Calculated properties

A Ga atom (bonded to 4 O; to 5 O without the defect; 2.16 Å from the defect) at an O vacancy (charge +2; the missing O was bonded to 3 Ga; nearest metals Ga at 2.0 Å, Ga at 2.2 Å, Ga at 2.3 Å, Ga at 3.2 Å and Ga at 3.9 Å) in In-Ga-O in the amorphous phase (In:Ga at. ratio 1:5) was studied in r2SCAN (remark: such values missed their lab check; a learned potential made the glass), where its ⁷¹Ga quadrupole coupling C_Q (eQV_zz/h) equals -8.2 MHz and its η$_Q$ equals 0.80.

gaseous PtBr2(CO) (name: dibromo(carbonyl)platinum) was studied in ωB97M-V//ωB97X-D3(BJ), where its Br 4p character of the orbital vacated on vertical ionization equals 70 %, its Pt 5d character of the orbital vacated on vertical ionization equals 30 % and its RMS radius of the vertically ionized orbital equals 2.3 Å.

Within optB88-vdW//r2SCAN+rVV10, the reaction Hf(OtBu)4 → Hf(OtBu)3* + OtBu* (Hf(OtBu)4 = tetrakis(tert-butoxo)hafnium) at a full inhibitor layer of 3-hexyne (bound by hexyne → C6H9* + ½ H2; 3.2 per nm²) on clean Ru(0001) surface (surface cell area 1.57 nm²) (remark: not checked against measurements; from a constrained structure, not a true saddle; the inhibitors move aside, over an unknown barrier) is found to have a transition-state energy relative to the separated reactants of 4.22 eV, an energy barrier with respect to the adsorbed state of 5.53 eV and a transition-state energy difference between the inhibited and uninhibited surfaces (inhibited − uninhibited, each at its best site) of 6.15 eV.

Within r2SCAN-D4//ωB97X-D3(BJ), the gas-phase NiCl$_2$···Si$_2$H$_6$ adduct formed prior to ligand exchange to NiHCl and SiH$_3$SiH$_2$Cl (multiplicity = 3) (remark: not checked against measurements) is found to have an enthalpy relative to the separated reactants at 298 K of -40.7 kJ/mol.

Within B2GP-PLYP-D3(BJ)//ωB97X-D3(BJ), the gas-phase ion-pair formation e⁻ + Pt(MeCp)Me → PtMe⁻ + MeCp⁺ + e⁻ (remark: not checked against measurements; a ground state's spin is unsure) is found to have a 0 K thermochemical limit for the reaction of 9.03 eV.

Within ωB97M-V/SMD//B3LYP-D4 with no outer waters, the aqueous half-reaction [CrO2F4]²⁻ + 3 H⁺ + 3 e⁻ ⇌ [CrF4(OH)(H2O)]²⁻ (remark: this method missed its lab check; the method's mean absolute error on like measurements is 0.49 V) is found to have an E° vs SHE of 1.92 V.

antipolar Pbca-ZrO$_2$ with 12.5% Ce on the cation sublattice and sequential dopant filling of adjacent (010) cation planes (indexed in the polar cell) (no external stress, supercell composition Zr$_{28}$Ce$_4$O$_{64}$) was studied in LDA (remark: not checked against measurements), where its energy above the polar orthorhombic phase (Pca2_1) equals -4.8 meV per formula unit.

Within scalar-relativistic Hartree-Fock, a single gas-phase pair of neutral La and W atoms (most stable electronic state found, E = 0 for the dissociated atoms) (remark: not checked against measurements) is found to have an interatomic potential energy U(r) at r = 0.9 Å of 508.3 eV and an interatomic potential energy U(r) at r = 1 Å of 321.9 eV.

GaCl$_3$ adsorbed on a bare CoSi$_2$(111) slab with a Si-Co-Si surface trilayer (coverage 0.91 per nm², reacted: split into GaCl2 (on Co and Si) and Cl (on Co and Si), 1 Ga-Cl bond opened) was studied in r2SCAN+rVV10 (remark: not checked against measurements; counts from the monomer, though the vapour can be largely dimers; other products may be lower), where its reaction energy for chemisorption from the gas, with reaction at the surface (negative = exothermic) equals -2.50 eV.

Within transition-state theory on r2SCAN+rVV10, the reaction Mo(CO)6 → Mo(CO)5* + CO* on clean W(110) surface (1.13 nm² periodic slab, gas held at 10 Pa) (remark: this method missed its lab check on sticking probabilities; from a constrained structure, not a true saddle; the adsorbed molecule has a nearly broken bond; with estimated vibrations) is found to have a log₁₀ of the net reaction rate per surface site (s⁻¹) at 150 °C, side reactions ignored of 4.2, a log₁₀ of the net reaction rate per surface site (s⁻¹) at 250 °C, side reactions ignored of 4.2, a log₁₀ of the net reaction rate per surface site (s⁻¹) at 350 °C, side reactions ignored of 4.1 and a log₁₀ of the net reaction rate per surface site (s⁻¹) at 450 °C, side reactions ignored of 4.0.

Within r2SCAN-D4//ωB97X-D3(BJ), the gas-phase electron-impact dissociative ionization MoOCl$_2$ + e⁻ → O⁺ + MoCl$_2$ + 2e⁻ (remark: not checked against measurements) is found to have a 0 K thermochemical limit for the reaction of 20.46 eV.

Within r2SCAN, the complex formed by a Na dopant on a Zn site and a F dopant on an O site (Na$_{Zn}$–F$_{O}$) in ZnO (ground-state configuration in each charge state) (remark: not checked against measurements) is found to have a lowest eigenvalue of the elastic dipole tensor in charge state 0 (positive for lattice expansion) of 6.2 eV, a median of the three elastic dipole tensor eigenvalues for the defect with charge 0 (positive when the crystal tends to expand) of 7.3 eV and an elastic dipole tensor, max. principal value (q = 0, > 0 for expansion) of 7.9 eV.

Within r2SCAN on HSE06 geometries, a substitutional Cr atom (Cr$_{Si}$) in Si (charge -1, spin 3/2, about C3v symmetry, nucleus: Si with 4 Si at 2.34 to 2.36 Å, 5.86 Å from the atom with the most spin, mean of 3 alike) (remark: the isotropic part lacks core polarization) is found to have a ²⁹Si isotropic hyperfine coupling constant of -4.68 MHz and a silicon-29 dipolar hyperfine coupling constant (A∥ − A$_{iso}$)/2 of -0.35 MHz.

Within r2SCAN, oxygen at the Σ9 (221)[1$\bar{1}$0] symmetric tilt grain boundary in fcc copper (1 solute atom per 0.77 nm²) (remark: only its sign was checked against measurements) is found to have a Rice-Wang embrittlement energy per solute atom, signed negative for embrittlers and positive for cohesion enhancers, solute at its lowest-energy site on either fracture surface of -1.23 eV and an areal change in separation energy caused by the solute, for the most favorable site on either fracture surface of -0.26 J m-2.

An ordered monolayer of the phosphonic acid C11H23O3P (R-PO(OH)2 → RPO3H* + ½ H2, R = undec-10-enyl) on bare Mo(110) surface was studied in BEEF-vdW on rev-vdW-DF2 geometries (remark: not checked against measurements; a small difference, which magnifies errors), where its differential reaction energy per molecule from 3.58 to 4.09 molecules/nm² (negative = favorable) equals -3.2 eV and its differential reaction energy per molecule from 4.09 to 4.77 molecules/nm² (negative = favorable) equals -3.4 eV.

Within rev-vdW-DF2//r2SCAN+rVV10, MoCl5 adsorbed on a full inhibitor layer of 3-hexyne (bound by hexyne → C6H9* + ½ H2; 3.0 per nm²) on bare Pt(111) (1.67 nm² cell) (remark: not checked against measurements; the adsorbed precursor is ionized, so this holds only at about one per cell) is found to have an adsorption energy of the intact molecule, negative when bound of -1.38 eV.